crystal, space group, system, theory, remark, result, lab value
Ac2NI3, P-1, no spin, vdW-DF-cx, -, calculated least direct gap 2.92 eV, -
Gd3Al5O12, P-3m1, -, HSE06, -, calculated band gap 4.98 eV, "Gd3Al5O12 (garnet, Ia-3d): optical gap 5.87 eV (UV/vis absorption)"
YSn2O3F, Imm2, -, r²SCAN+rVV10, -, shear modulus 40 GPa; Young's modulus 99 GPa, -
trigonal Rb2Bi3Sc2TiOs3O18, P3, -, HSE06, -, density 7.69 g/cm³, -
Y3NiO6, P21/c, -, r²SCAN+U, -, magnetic moment 0.00 μB/atom, -
triclinic Mn2Sc2Se5, P-1, -, r²SCAN+rVV10, -, density 4.96 g/cm³; energy above competing phases 33 meV/atom; cohesive energy 4.69 eV/atom, -
tetragonal BaBe(CO3)2, I-42d, -, HSE06, -, magnetic moment 0.00 μB/atom, -
trigonal ordered Cs0.75Rb0.25Au, P-3m1, -, HSE06, -, calculated least direct gap 2.59 eV; calculated band gap with spin-orbit coupling 2.41 eV, -
monoclinic TlYbZnCl7, Cm, -, r²SCAN, -, density 3.81 g/cm³; energy above competing phases 115 meV/atom; cohesive energy 3.00 eV/atom, -
(001) tetragonal Hf10MnSb5 surface, I422, -, r²SCAN, -, surface energy 1.55 J/m2, -
triclinic TcClF3, P-1, -, r²SCAN+rVV10, -, largest atomic moment 1.50 μB; magnetisation 0.00 T; lead of parallel spins over the best other order -9.5 meV per magnetic atom, -
trigonal Sr3WCr2MnCu2, P-3m1, -, r²SCAN, -, density 5.13 g/cm³; energy above competing phases 76 meV/atom; cohesive energy 3.45 eV/atom; states at Fermi level 0.35 per eV per atom, -
SrCuFeO3, P4/nmm, -, r²SCAN+U, -, density 5.38 g/cm³, -
triclinic Ca3LaGaSb4, P-1, -, r²SCAN, -, magnetic moment 0.00 μB/atom, -
rhombohedral KSbTe2, R-3m, -, r²SCAN+rVV10, -, bulk modulus 31 GPa, -
KTiTe2, R-3m, -, r²SCAN, -, formation energy -1.03 eV/atom, -
monoclinic La2VO5, P2_1/c, -, r²SCAN+U, -, formation energy -3.38 eV/atom, -
Nb3N4, P63/m, -, r²SCAN, -, density 6.97 g/cm³; energy above competing phases 49 meV/atom; cohesive energy 6.66 eV/atom; states at Fermi level 0.18 per eV per atom, -
orthorhombic K2SrSi4, Ima2, -, r²SCAN, -, density 2.27 g/cm³; energy above competing phases 84 meV/atom; cohesive energy 3.35 eV/atom, -
hexagonal MgCr2ZrTe5, P6_3mc, -, r²SCAN+rVV10, the magnetic order is undecided, magnetic moment 0.82 μB/atom, -
TiVOsAl, F-43m, -, r²SCAN, -, density 9.04 g/cm³; energy above competing phases 37 meV/atom; cohesive energy 5.81 eV/atom; states at Fermi level 0.72 per eV per atom, -
tetragonal NaCo9Si4, I4/mcm, -, r²SCAN, -, largest atomic moment 1.64 μB; magnetisation 0.63 T; size of the spin polarisation at Fermi level 25 %; lead of parallel spins over the best other order 12 meV per magnetic atom, -
monoclinic NiTi2NbN5, C2/m, -, r²SCAN, -, volume 10.9 Å³/atom, -
trigonal Zn3In2N4, P3m1, -, r²SCAN, -, density 6.28 g/cm³; energy above competing phases 10 meV/atom; cohesive energy 3.20 eV/atom; states at Fermi level 0.02 per eV per atom, -